cubic scandium nitride
functional: GGA-PBE
unit-cell parameter a: 4.510 Å
calculated density: 4.269 g/cc
avg. NN distance r_NN: 2.255 Å
smallest interatomic separation: 2.255 Å
observed: a = 4.505 Å (NaCl type), density 4.34 g/cm³ (NaCl type, 298 K)

ScInN2 (R-3m)
functional: GGA-PBEsol
unit-cell parameter a: 3.235 Å
lattice constant c: 31.40 Å
calculated density: 6.575 g/cc
avg. NN distance r_NN: 2.266 Å
smallest interatomic separation: 2.233 Å

half-Heusler MgPtSb
functional: GGA-PBE
unit-cell parameter a: 6.349 Å
observed: a = 6.263 Å (filled zincblende type)

ZrSnS3Te (P3m1, No. 156), Al incorporated on the Sn sublattice (Al_Sn) (next to 6 S), substituted fraction x = 1/6
functional: PBE+D3(BJ)
unit-cell parameter a: 3.689 Å
lattice constant c: 23.90 Å
average distance from the dopant site to its 6 nearest neighbors: 2.468 Å
relative change in volume per atom: -2.550 %

SnGe2Si2 (Cm, No. 8)
functional: GGA-PBE
unit-cell parameter a: 7.145 Å
lattice parameter b: 4.130 Å
lattice constant c: 16.96 Å

ZrPtGe2 (Pmn21, No. 31)
functional: GGA-PBEsol
unit-cell parameter a: 4.074 Å
lattice parameter b: 6.189 Å
lattice constant c: 5.513 Å
calculated density: 10.31 g/cc
avg. NN distance r_NN: 2.587 Å
smallest interatomic separation: 2.531 Å

HfZrSe4, free-standing 2D crystal
functional: r²SCAN
unit-cell parameter a: 6.560 Å
lattice parameter b: 7.581 Å
separation of the outermost nuclei along the surface normal: 3.117 Å

AlB2P3 (P3m1, No. 156), Zn incorporated on the Al sublattice (Zn_Al), substituted fraction x = 1/4
functional: GGA-PBE
unit-cell parameter a: 3.377 Å
lattice constant c: 8.704 Å
average distance from the dopant site to its 4 nearest neighbors: 2.280 Å
relative change in volume per atom: -1.573 %

GdNi5 (P6/mmm)
functional: GGA-PBEsol
unit-cell parameter a: 4.825 Å
lattice constant c: 3.901 Å
calculated density: 9.517 g/cc
avg. NN distance r_NN: 2.461 Å
average distance between Ni and its 6 nearest neighbours: 2.400 Å
observed: a = 4.913, c = 3.964 Å (CaZn5 type, X-ray diffraction), density 9.07 g/cm³ (CaCu5 type, X-ray density from lattice constants)

Ag2Ti3TeP6O24 (R3, No. 146)
functional: GGA-PBEsol
unit-cell parameter a: 8.611 Å
lattice constant c: 22.18 Å

V2O5 (Pnma), N substituting for O (site 2 of 4), 1 in 20
functional: GGA-PBE
unit-cell parameter a: 8.107 Å
lattice parameter b: 6.541 Å
lattice constant c: 7.850 Å
mean shortest interatomic distance from the doping site: 1.673 Å
relative change in volume per atom: -4.051 %

CoNi2Cu2 (I4/mmm, No. 139)
functional: GGA-PBEsol
unit-cell parameter a: 2.477 Å
lattice constant c: 17.49 Å
calculated density: 9.393 g/cc
avg. NN distance r_NN: 2.446 Å
smallest interatomic separation: 2.426 Å

TiVO4 (Pc, No. 7)
functional: GGA-PBEsol
unit-cell parameter a: 5.413 Å
lattice parameter b: 4.557 Å
lattice constant c: 5.395 Å
calculated density: 4.488 g/cc
avg. NN distance r_NN: 1.847 Å
conventional unit cell angle β: 115.1 deg

Sn5Ge (P1, No. 1), Sb incorporated on the Sn sublattice (Sb_Sn) (site 8 of 10), substituted fraction x = 1/20
functional: GGA-PBEsol
unit-cell parameter a: 4.536 Å
lattice parameter b: 7.895 Å
lattice constant c: 12.00 Å
average distance from the dopant site to its 4 nearest neighbors: 2.878 Å
relative change in volume per atom: 0.890 %

hafnium titanate (HfTiO4) (P21/m, No. 11)
functional: GGA-PBEsol
unit-cell parameter a: 5.605 Å
lattice parameter b: 3.339 Å
lattice constant c: 7.181 Å
calculated density: 7.634 g/cc
avg. NN distance r_NN: 1.970 Å
conventional unit cell angle β: 110.0 deg
observed: HfTiO4 (Pbcn): density 7.21 g/cm³

Sr3CdIrO6 (R-3c, No. 167), Fe incorporated on the Ir sublattice (Fe_Ir), substituted fraction x = 1/4
functional: LDA
unit-cell parameter a: 9.389 Å
lattice constant c: 11.49 Å
average distance from the dopant site to its 6 nearest neighbors: 1.892 Å
relative change in volume per atom: -1.147 %

Zr4CdAlC2 (P-6m2, No. 187), Sn incorporated on the Al sublattice (Sn_Al), -0.75% biaxial strain in the (0001) plane, 1/4 doping
functional: GGA-PBE
unit-cell parameter a: 3.296 Å
lattice constant c: 15.11 Å
average distance from the dopant site to its 12 nearest neighbors: 3.191 Å
relative change in volume per atom: 0.217 %

Zn3PbSn2P6 (P-4m2, No. 115)
functional: GGA-PBE
unit-cell parameter a: 4.073 Å
lattice constant c: 17.12 Å
calculated density: 4.833 g/cc
avg. NN distance r_NN: 2.444 Å
average distance between P and its 4 nearest neighbours: 2.490 Å

MnCoSn2 (Fm-3m, No. 225)
functional: GGA-PBEsol
remark: not the ground state
unit-cell parameter a: 6.310 Å
calculated density: 9.288 g/cc
avg. NN distance r_NN: 2.732 Å
smallest interatomic separation: 2.732 Å

Ga5AlAs6 (Pm), Hg substituting for Ga (site 4 of 5), 1 in 10
functional: r²SCAN
unit-cell parameter a: 6.963 Å
lattice parameter b: 4.022 Å
lattice constant c: 9.917 Å
average distance from the dopant site to its 4 nearest neighbors: 2.588 Å
relative change in volume per atom: 1.654 %

Pb3Sn3S5Se (Cm)
functional: r²SCAN
unit-cell parameter a: 14.48 Å
lattice parameter b: 4.162 Å
lattice constant c: 12.20 Å
conventional unit cell angle β: 117.1 deg

Pt2B (P63/mmc, No. 194), Ir incorporated on the Pt sublattice (Ir_Pt), 25% Ir doping
functional: GGA-PBE
unit-cell parameter a: 2.876 Å
lattice constant c: 10.64 Å
average distance from the dopant site to its 3 nearest neighbors: 2.178 Å
relative change in volume per atom: -2.216 %

Li2NbBiO6 (R-3), Sn substituting for Bi, 1 in 4
functional: GGA-PBE
unit-cell parameter a: 5.258 Å
lattice constant c: 14.41 Å
average distance from the dopant site to its 6 nearest neighbors: 2.096 Å
relative change in volume per atom: -0.698 %

CsAuO (Cmcm, No. 63)
functional: r²SCAN
unit-cell parameter a: 5.835 Å
lattice parameter b: 10.68 Å
lattice constant c: 5.930 Å
calculated density: 6.215 g/cc
avg. NN distance r_NN: 2.346 Å
smallest interatomic separation: 2.024 Å
observed: CsAuO (tetragonal, KAgO type, I-4): density 7.26 g/cm³ (directly measured density)